Computed values

r2SCAN run on CoNi2CuGa6 (space group P3m1), (01-12) surface finished: r²SCAN adsorption energy E_ads of molecularly adsorbed H2O = -0.45 eV
r2SCAN run on gallium titanium oxide Ga4Ti7O16 (space group P63/mmc, hexagonal) finished: atomic volume = 12 Å^3/atom
r2SCAN run on ZnUO4 (space group P21/c) finished: formation energy per atom = -2.7 eV atom⁻¹
r2SCAN run on Al2Be7C2N4 (space group R-3c, rhombohedral) finished: elastic shear modulus = 158 GPa, Young modulus = 377 GPa
r2SCAN run on Fe-Ni-Ga compound Fe4NiGa (space group C2/m, monoclinic) finished: atomic volume = 12 Å^3/atom
r2SCAN run on titanium tantalum carbide Ti6Ta2C7 (space group Fm-3m, cubic) finished: magnetization M = 0.0 μB/atom
r²SCAN, from the Fermi surface run on Mo-Be compound MoBe2 (space group I4/mmm, tetragonal) finished: mean free-carrier plasma frequency ω_pl = 5.93 eV
HSEsol run on LiCuO (space group I4/mmm) finished: calculated band gap = 2.3 eV
r2SCAN run on silver aluminum tin telluride AgAl23Sn12Te12 (space group P1, triclinic), gap: own, wavelength: 1550, thickness: 500 finished: calculated absorption onset offset E_onset − E_g = 0.17 eV, calculated Kane energy parameter of the lowest vertical band-to-band transition = 0.11 eV, refractive index at 1550 nm = 3.73, birefringence Δn at 1550 nm = 0.367
HSE06 run on LiO13SbSn3Zr2 (space group P21, monoclinic) finished: calculated band gap = 4.1 eV
r2SCAN run on Sr3N2H4 (space group C2/m) finished: energy above the convex hull of competing phases = 41 meV atom⁻¹
G0W0 from r²SCAN run on ordered GeTe0.25Se0.75 (space group Pmn21, orthorhombic) finished: calculated electronic energy gap E_g in the G0W0 approximation = 0.83 eV
r2SCAN run on La-Mg-Sn compound LaMgSn (space group Pnma, orthorhombic), (013) slab finished: surface energy per unit area = 0.9 J/m2
r²SCAN+rVV10 run on I4Sc2Te (space group C2/m, monoclinic) finished: magnetization M = 0.0 μB/atom
the study of a defect (r²SCAN, along one configuration coordinate) run on Cu2MgSiSe3S (space group Cm), As on Se's site finished: Huang–Rhys parameter S of the defect center = 4.7, room-temperature linewidth of the acceptor emission band = 0.24 eV
r²SCAN+U run on hafnium molybdenum oxide HfMo2O6 (space group P21/c, monoclinic) finished: formation energy per atom = -2.6 eV atom⁻¹
r2SCAN run on CuHfNb7O21Ru (space group P1, triclinic) finished: magnetization M = 0.0 μB/atom
HSE06 run on calcium mercury molybdenum oxide CaHgMo2O8 (space group P2/c, monoclinic) finished: calculated band gap = 3.2 eV
r²SCAN+rVV10 run on Zn5SnS6 (space group C2/m) finished: area-weighted mean surface energy from the Wulff construction = 0.46 J/m2, proportion of the equilibrium particle surface occupied by the dominant facet type = 51 %, Wulff shape flatness = 1.97, elongation of the equilibrium crystal shape = 1.16, Wadell sphericity of the Wulff polyhedron = 0.80, formation energy of a 5-nanometer particle = -0.781 eV atom⁻¹
r²SCAN+U+rVV10 run on Ti4Ge7MoF32 (space group P1) finished: ρ = 3.69 g/cm^3, energy above the convex hull of competing phases = 42 meV atom⁻¹
a calculation of effective masses (r²SCAN on HSE06's structure, without spin-orbit coupling) run on B2GaN3 (space group Cmc21, orthorhombic) finished: conduction-band density of states effective mass = 3.02 m0, hole density-of-states effective mass = 1.51 m0, average hole effective mass = 1.07 m0, minimum energy separation to the next conduction band for states near the CBM = 0.30 eV, minimum directional electron effective mass = 0.82 m0, heaviest principal electron mass = 7.46 m0
r2SCAN run on tantalum beryllium boride Ta3Be2B4 (space group C2/m, monoclinic) finished: elastic shear modulus = 246 GPa, Young modulus = 568 GPa
r²SCAN+rVV10 run on HHf2S (space group P4/nmm, tetragonal) finished: energy above the convex hull of competing phases = 91 meV atom⁻¹, electronic DOS g(E_F) = 0.17 per eV per atom
r2SCAN run on AlBiO6Te (space group P312, trigonal) finished: magnetization M = 0.0 μB/atom
PET-MAD run on nickel gallium germanide Ni4Ga3Ge4 (space group R-3m, rhombohedral), temperature: 1200 finished: difference between the highest and lowest coefficients of linear thermal expansion along the lattice axes over 300–1200 K, from molecular dynamics with a universal machine-learning interatomic potential = 2.4 10⁻⁶/K
r2SCAN run on thallium strontium oxide Tl4Sr3O5 (space group C2/m, monoclinic), (100) slab finished: surface energy per unit area = 0.1 J/m2
r²SCAN+U run on Ni3MnO6 (space group R3) finished: bulk elastic modulus = 211 GPa
HSE06 run on gallium selenide Ga7Se10 (space group I-4, tetragonal) finished: calculated band gap = 0.8 eV
r²SCAN+rVV10 run on AsSe3Y3 (space group Immm, orthorhombic), (001) slab finished: surface energy per unit area = 0.6 J/m2
HSE06+D3 run on PbSn2WSe5 (space group Pc) finished: calculated E_g (direct) = 1.01 eV, calculated E_g^SOC = 0.69 eV, ρ = 7.89 g/cm^3, energy above the convex hull of competing phases = 42 meV atom⁻¹
r2SCAN run on scandium aluminum selenide ScAlSe3 (space group Pnma, orthorhombic) finished: elastic shear modulus = 18 GPa, Young modulus = 46 GPa
r²SCANh run on MoO6Te (space group P21/c, monoclinic) finished: calculated E_g (direct) = 3.00 eV, ρ = 5.54 g/cm^3, energy above the convex hull of competing phases = 16 meV atom⁻¹